Compound  Space group  Functional  Energy above hull (E_hull) [meV per atom]  Energy of cohesion [eV/atom]  ρ [g/cm3]
Li4FeH6  No. 167  r²SCAN  0.0  2.67  1.77